tetragonal Ca1 Ga3 Zn1 in I4̄m2 by r2SCAN+rVV10 => net magnetization 0.00 μB per atom
rhombohedral O13 Sc2 Zr5 in R3 by r2SCAN => bulk modulus K 211 GPa